First-principles data

formula, case, method, remark, result
SiO₂ on (110) silicon, O atom (bonded to 2 Si at 1.62 Å with an angle of 149°; 1.6 Å from the defect's centre; 1.8 Å into the amorphous SiO2 from the interface) at a Si dangling bond (backed by two O and one Si) (charge 0; spin moment 1 μB; 1.4 Å into the amorphous SiO2 from the interface) in a stack, PBEsol ΔSCF on HSE06 geometries, atoms' shifts narrowly missed their lab check; one small model of the interface; the mean of any spin-split line, O 1s core-level shift relative to the same atom in the defect-free structure -0.10 eV
"Pca2₁ HfO₂ with 6.25% Er on cation sites, compensated by vacancies on 1.56% of O sites", "film orientation (001), 0% biaxial strain, Hf₃₀Er₂O₆₃ simulation cell, one quasi-random structure", DFT-LDA, not checked against measurements, lattice parameter a 5.193 Å; unit-cell parameter b 4.991 Å; c 5.025 Å